Computed values

A Zn atom (bonded to 4 O; 1.77 Å from the defect) at an O vacancy (charge +2; the missing O was bonded to 3 Zn; nearest metals Zn at 1.8 Å, Zn at 1.9 Å, Ga at 3.0 Å, Ga at 3.1 Å and Ga at 3.2 Å) in amorphous Ga-Zn oxide (Ga:Zn = 1:2) was studied in r²SCAN (remark: such values missed their lab check; a learned potential made the glass; includes a lasting rearrangement of the glass), where its quadrupole coupling C_Q of ⁶⁷Zn equals 27.2 MHz and its field-gradient asymmetry η equals 0.39.
A Zn atom (bonded to 4 O; 3.86 Å from the defect) at an O vacancy holding one H (charge +1; as H on metal; the missing O was bonded to 1 Ga and 2 Zn; nearest metals Zn at 1.7 Å, Zn at 1.9 Å, Ga at 2.4 Å, Zn at 2.8 Å and Zn at 2.8 Å) in amorphous oxide of Ga and Zn in the atomic ratio 1:5 was studied in LAK on r²SCAN geometries (remark: such values missed their lab check; a learned potential made the glass), where its quadrupole coupling C_Q of ⁶⁷Zn equals 13.6 MHz.
Within HSE06 on r²SCAN geometries, a Zn atom (neighbours O at 1.91, 2.01 and 2.06 Å; H at 1.64 Å; nearest metal Zn at 2.87 Å; 1.64 Å from the defect) at an O vacancy holding one H (charge -1; as H on metal; the missing O was bonded to 2 Ga and 1 Zn; nearest metals Ga at 1.4 Å, Ga at 2.0 Å, Zn at 2.0 Å, Ga at 3.3 Å and Ga at 3.5 Å) in amorphous oxide of Ga and Zn in the atomic ratio 1:1 (remark: such values missed their lab check; a learned potential made the glass; metals trap two of the electrons; includes a lasting rearrangement of the glass) is found to have a quadrupole coupling C_Q of ⁶⁷Zn of -25.4 MHz and a field-gradient asymmetry η of 0.68.
A Zn atom (with a share of the trapped electrons; neighbours O at 2.00, 2.00 and 2.15 Å; nearest metal Zn at 2.35 Å; 3.92 Å from the defect) at interstitial H (charge -1; as a hydroxyl; nearest metals Zn at 2.2 Å, In at 2.5 Å, Zn at 2.5 Å, Zn at 2.6 Å and Zn at 2.7 Å) in amorphous oxide of In and Zn in the atomic ratio 1:2 was studied in HSE06 on r²SCAN geometries (remark: such values missed their lab check; a learned potential made the glass; it may ionize in a larger cell; metals trap two of the electrons, and in HSE06 such forms are almost never as stable as charge +1; includes a lasting rearrangement of the glass; the sign means little, as η is near 1), where its quadrupole coupling C_Q of ⁶⁷Zn equals 20.4 MHz and its field-gradient asymmetry η equals 0.93.
Within LAK on r²SCAN geometries, a Zn atom (bonded to 4 O; to 5 O without the defect; 3.23 Å from the defect) at interstitial H (charge -1; as H on metal; nearest metals Zn at 1.6 Å, Zn at 1.7 Å, Zn at 2.9 Å, Zn at 3.2 Å and Zn at 3.2 Å) in amorphous oxide of In and Zn in the atomic ratio 1:5 (remark: such values missed their lab check; a learned potential made the glass; usually not the lowest form at this charge; includes a lasting rearrangement of the glass) is found to have a quadrupole coupling C_Q of ⁶⁷Zn of -20.3 MHz.
Within LAK on r²SCAN geometries, a Zn atom (bonded to 4 O; 3.46 Å from the defect) at an O vacancy with one H 3.6 Å away (charge -1; as H on metal; the missing O was bonded to 4 Zn; the metals nearest to the vacant site are Zn at 1.6 Å, In at 1.6 Å, Zn at 1.9 Å, Zn at 3.3 Å and Zn at 3.5 Å) in amorphous mixed oxide of indium, gallium and zinc in the atomic proportions 1:3:6 (remark: such values missed their lab check; a learned potential made the glass; metals trap two of the electrons, and in HSE06 such forms are almost never as stable as charge +1) is found to have a quadrupole coupling C_Q of ⁶⁷Zn of 20.4 MHz.
A Zn atom (bonded to 4 O; 3.23 Å from the defect) at interstitial H (charge +1; as a hydroxyl; nearest metals Zn at 2.3 Å, Zn at 2.4 Å, In at 2.7 Å, Zn at 2.9 Å and Zn at 3.2 Å) in amorphous In-Zn oxide (In:Zn = 1:3) was studied in HSE06 on r²SCAN geometries (remark: such values missed their lab check; a learned potential made the glass; includes a lasting rearrangement of the glass), where its quadrupole coupling C_Q of ⁶⁷Zn equals -15.8 MHz.